DFT results

Crystal & Space group & System & Functional & Remark & Result \\
\hline
trigonal GaAl$_3$Ba$_2$O$_8$ & P3 & - & LAK & doubtful: it includes the strain energy of another functional's geometry & E$_f$ -3.2 eV per atom \\
Bi2SbTe & R-3m & (10-10) surface, 6.6 Å film & r2SCAN & doubtful: it includes the strain energy of another functional's geometry & surface energy 0.4 J/m2 \\
cubic GaIrTiMg(1 1 0) & F-43m & 6.6 Å film & r²SCAN+D3(BJ)+SOC & doubtful: it includes the strain energy of another functional's geometry & surface energy 2.1 J/m2 \\
tetragonal Cu$_4$Ni$_3$ & I4/mmm & neutral vacant Ni site (next to 8 Cu and 4 Ni), 35-atom cell & PBEsol+DMFT & - & largest paramagnetic-state d-shell local moment at long times 0.267 Bohr magnetons; maximum equal-time d-shell moment 1.011 Bohr magnetons \\
orthorhombic MnK$_2$I$_3$Cl$_3$ & Fmm2 & - & r2SCAN & - & magnetization M 0.3 μ_B/atom \\
monoclinic Zn$_2$Hg$_3$CdTe$_6$ & Pm & neutral native Hg interstitial, 24-atom cell, from the pure elements & SCAN & doubtful: it includes the strain energy of another functional's geometry & E$_{form}$ 1.5 eV \\
orthorhombic Au$_2$Ag$_2$AsF(0 1 0) & Fdd2 & 3.6 Å film & SevenNet-l3i5 (machine-learned potential) & - & surface energy 0.4 J/m2 \\
CeO$_2$ & - & (111)-oriented slab, about 9 Å thick, with Se for the outermost O & r2SCAN & - & electron affinity χ 6.5 eV \\
GaAl3As4 & P3m1 & neutral Ga-on-As antisite (site 4 of 4), 32-atom cell & LDA & doubtful & net magnetic moment of the simulation cell (spin only) 0.000 Bohr magnetons \\
monoclinic Ag$_5$Lu & C2/m & - & HSE06 & - & electronic DOS in a window of about ±0.4 eV centered on the Fermi energy 0.333 states/eV per atom \\
orthorhombic Pb$_4$CaS$_5$(0 1 0) & Immm & 8.8 Å film & LDA & - & ionization potential 4.7 eV \\
monoclinic PdBaO$_3$(1 0 0) & C2/m & 19.5 Å film & HISS & - & ionization potential 5.7 eV \\
orthorhombic AlTi & Pmma & - & optB86b-vdW & - & electronic DOS in a window of about ±0.4 eV centered on the Fermi energy 1.006 states/eV per atom \\
NiAu4Ag & P4/mmm & - & MACE-MPA-0 (machine-learned potential) & - & elastic stiffness c44 40.64 GPa; ν$_H$ 0.393; longitudinal acoustic velocity (polycrystalline average) 3.224 km s⁻¹; shear sound speed (polycrystalline) 1.353 km s⁻¹; Debye temperature from elastic constants 177.8 K \\
orthorhombic PtZrSi & Pnma & substitutional In on the Si site, 1 in 8 & HSE06 & doubtful: the cell isn't fully relaxed & substitution energy 2.3 eV \\
rhodplumsite (Pb$_2$Rh$_3$S$_2$) & - & substitutional Cd on the Pb site (6-fold site), 1 in 8 & PBEsol & - & electronic DOS in a window of about ±0.4 eV centered on the Fermi energy 0.414 states/eV per atom \\
O3-NaTiS2 & R-3m & neutral Ti vacancy, 28-atom cell, from the pure elements & PBEsol & - & E$_{form}$ 3.4 eV \\
tetragonal NiIr$_2$ScB & P4/mmm & neutral B antisite on the Ni site, 30-atom cell & r²SCAN+rVV10 & - & electronic DOS in a window of about ±0.4 eV centered on the Fermi energy 0.302 states/eV per atom \\
orthorhombic GaZn$_2$LaGe & Imm2 & - & OFR2 & - & electronic DOS in a window of about ±0.2 eV centered on the Fermi energy 0.278 states/eV per atom \\
trigonal Pt$_3$SnS$_4$Se$_4$ & P3m1 & neutral Sn antisite on the Pt site (site 2 of 3), 36-atom cell, from the pure elements & HSE06+D3(BJ) & doubtful: it includes the strain energy of another functional's geometry & E$_{form}$ -0.2 eV \\
monoclinic Bi$_2$MnMgS$_4$Br$_2$(1 0 0) & C2/m & 12.5 Å film & r2SCAN & not the ground state & computed band gap E$_g$ 0.7 eV \\
tetragonal BiPt$_6$Mg & P4/mmm & neutral native Mg interstitial, 32-atom cell, from the pure elements & vdW-DF2 & doubtful: it includes the strain energy of another functional's geometry & E$_{form}$ 4.9 eV \\
rhombohedral Sn$_6$CuNi & R-3 & - & MGGAC & doubtful & electronic DOS in a window of about ±0.2 eV centered on the Fermi energy 0.329 states/eV per atom \\
LaPS & Pnma & - & HISS & - & computed widest DOS gap near the Fermi level E$_F$ 0.907 eV; computed highest occupied to lowest unoccupied eigenvalue gap 0.907 eV \\
triclinic Pb$_8$S$_4$Se$_3$Te & P-1 & neutral Se antisite on the S site (site 2 of 2), 32-atom cell & r2SCAN & - & computed widest DOS gap near the Fermi level E$_F$ 0.708 eV; computed highest occupied to lowest unoccupied eigenvalue gap 0.708 eV \\
trigonal Sn$_2$AuZr$_6$ & P31m & neutral Au antisite on the Zr site (13-fold site), 27-atom cell & PBEsol & - & electronic DOS in a window of about ±0.4 eV centered on the Fermi energy 0.952 states/eV per atom \\
triclinic AgCu$_3$Si$_2$S$_2$Se$_4$ & P1 & - & PET-OMAD-S (machine-learned potential) & - & Voigt–Reuss–Hill shear modulus 25.01 GPa; Young's modulus (Voigt–Reuss–Hill average) 67.02 GPa; maximum phonon frequency at Γ (simulation cell) 444.8 cm-1; excess enthalpy over a mechanical mixture of Cmc21 Cu$_2$SiSSe$_2$ and Cmc21 Ag$_2$SiSSe$_2$ 7.561 meV atom⁻¹; ν$_H$ 0.340; longitudinal acoustic velocity (polycrystalline average) 4.489 km s⁻¹ \\
tetragonal Rh$_6$HfSb & P4/mmm & neutral C in an interstitial position, 32-atom cell, from the pure elements & PBEsol & - & E$_{form}$ -0.3 eV \\
Be2Re & P63/mmc & (10-10) surface, 7.5 Å film & HISS & - & computed band gap E$_g$ 0.0 eV \\
orthorhombic SnLa$_2$O$_5$ & Pbam & - & HSE06 & - & B$_0$ 160 GPa \\
monoclinic CrAgO$_3$F & C2/m & - & r²SCAN+rVV10 & - & cell volume per atom 14 Å3/atom \\
tetragonal PdIrLa$_2$(1 1 0) & P4/mmm & 5.0 Å film & BLYP & - & workfunction 1.6 eV \\